crystal, space group, functional, bulk modulus [GPa]
BiMnO(PO₄), "P1̄, #2", r²SCAN+U, 68
Ta₂Nb₂C₃S₂, "R3̄m, #166", r²SCAN+D4, 112
2H-LiNbS₂, "P6₃/mmc, #194", r²SCAN+rVV10, 90
Sr₄Sb₂Se, "I4̄2d, #122", r²SCAN+rVV10, 36
Y11Fe12C18, I-43m, r2SCAN, 156
Ti₂VC₃, "Immm, #71", r2SCAN, 282
Sr₂LaBiAlO₄, "P4/nmm, #129", PBEsol, 82
Na2ZnF4, Pbam, r2SCAN, 62
MgZn3GaAsSe4, R3m, r2SCAN, 62
CuZn₂, "P3̄m1, #164", r²SCAN+rVV10, 128
half-Heusler NbIrGe, -, r²SCAN+rVV10, 211
MgNiP₂O₇, "Cc, #9", r²SCAN+U, 115
MgFeScO4, R3m, r²SCAN+U, 168
SrBi₂O₆, "P3̄1m, #162", r2SCAN, 83
Pt₃S₄, "Fmmm, #69", r²SCAN+rVV10, 37
MgZn7Pd2O10, P-4m2, r2SCAN, 153